DFT results

## C (Fd-3m, #227), S at a substitutional site
HSE06 results
distance from the S atom to its nearest neighbour, C (charge -1): 1.70 Å
displacement of the S atom from the lattice site (charge -1): 0.30 Å

## Si2CN4 (Aea2, #41), S atom occupying a N lattice site, Wyckoff 8b site, 1-fold coordinated by C, mean neighbour distance 1.21 Å
DD-RSH-CAM results
distance from the S atom to its nearest neighbour, C (charge +1): 1.63 Å
displacement of the S atom from the lattice site (charge +1): 0.87 Å
distance from the S atom to its nearest neighbour, C (charge 0): 1.73 Å
displacement of the S atom from the lattice site (charge 0): 0.74 Å
distance from the S atom to its nearest neighbour, Si (charge -1): 1.99 Å
displacement of the S atom from the lattice site (charge -1): 0.80 Å